Simulation summary

HSE06 predicts that a (001) slab of Ti4Nb2Mo in P-1 (18.1 Å thin film) has a DOS near EF (about ±0.2 eV) of 0.942 states/eV per atom.
HSE06 predicts that a thin film exposing the (11-20) face of LaFe2Si (with a thickness of about 8 Å, orientation given in the ordered crystal's own axes) has a DOS near EF (about ±0.2 eV) of 0.426 states/eV per atom, a spin polarisation near the Fermi level of -45.09 % and a largest on-site spin moment of 2.777 μ_B.
rev-vdW-DF2 predicts that a two-dimensional (2D) nanosheet of MoReS3Se in P2/m (2-layer slab) has a DOS near EF (about ±0.2 eV) of 0.519 states/eV per atom.
r²SCAN+SOC predicts that Mg5HfAg4 in P4/mmm has a DOS near EF (about ±0.2 eV) of 0.443 states/eV per atom.